Simulation summary

hybrid DFT (HSE06) gives the (11-20) face of KLiTlSb (potassium lithium thallium antimonide) (R3m) (4.7-Å-thick slab) a calculated min. direct gap of 1.342 eV.
r2SCAN+SOC predicts that the (110) surface of Hf3P (I-4) (15.0 Å film) (remark: doubtful: it includes the strain energy of another functional's geometry) has a specific surface energy of 2.02 J/m^2.
DFT (r2SCAN) predicts that the (110) face of intermetallic TaW4Ir5 (P4/mmm) (5.9-Å-thick slab) has an avg. NN distance r_NN of 2.692 Å, a slab thickness d between the centres of the outermost atoms of 4.056 Å and a closest atom–atom distance of 2.652 Å.
DFT (PBEsol) predicts that neutral interstitial Rh (Rh_{i}) in ScRh3B (scandium rhodium boride) (Pm-3m) (35-atom supercell, elemental reference states) has a defect formation energy of 3.33 eV.